First-principles data

At the MACE-MPA-0 (machine-learned potential) level, YTaMo4 [F-43m] shows an average volume per atom of 18 Å³ per atom.

According to HSE06@PBE, a sheet of H3OF [Pnma] (1 layer) has an electron affinity of 1.4 eV.

At the PBEsol level, Mg2HfSiO6 [R3] shows a lattice constant a of 5.050 Å and a cell length c of 13.49 Å.

At the PBEsol level, NiPdMn2 [I4/mmm] (remark: not the ground state; doubtful: the cell and its end members may not have kept one structure) shows an alloy formation enthalpy from the Pm-3m parent compounds NiMn and PdMn of 47.59 meV per atom.

At the LDA+U level, Mg-site Cu (Cu(Mg)) in H4MgZnO4 [C2/m] (1 in 4) shows a M_tot per cell of 1 μB and a maximum site-projected spin moment of 0.682 μB.

According to LAK, HfZrV2H8 [R-3m] (remark: doubtful) has a net magnetization of 0.3 μ_B/atom.

According to PW91, the (0001) surface of hexagonal LaCl3 [P63/m] (8.7 Å film) has an electron affinity of 3.4 eV.

According to PBEsol, the (1 0 0) surface of Ag2S (silver(I) sulfide) [P43212] (4.5 Å film) has an electron affinity of 4.5 eV. Experiment gives Ag2S (P21/c) an electron affinity of 3.66 eV.

According to optB88-vdW, WMoTeSSe2 [Pm] (remark: doubtful) has an electron band mass of 0.57 m_0.

According to PBEsol, a rhombohedral bismuth(11-20) slab [R-3m] (6.9 Å film) has an ionization potential (IP) of 4.4 eV.

According to PET-OMat-S (machine-learned potential), TiMoC [P3m1] has a second-order elastic constant C44 of 63.94 GPa.

According to PBE0@PBE, a Si2CN4(1 0 0) slab [Aea2] (11.1 Å film) has an electron affinity of 2.0 eV.

At the PBE level, the (100) surface of GaAlP2 [Pmn21] (3.8 Å film) (remark: doubtful: it includes the strain energy of another functional's geometry) shows a γ_surf of 0.7 J m-2.

At the r²SCAN+D3(BJ) level, Sb substituting for S in a sheet of InS (25% Sb) shows a computed occupied-unoccupied gap of 0.000 eV.

At the HSE06@PBE level, a scheelite strontium tungstate(0 0 1) slab [I41/a] (11.8 Å film) shows a computed energy gap of 6.2 eV.

According to PBEsol, neutral antisite Zn on the Ge sublattice (Zn(Ge)) in Ru2ZnGe [P4/mmm] (32-atom cell, from the pure elements) has a defect formation energy of 0.9 eV.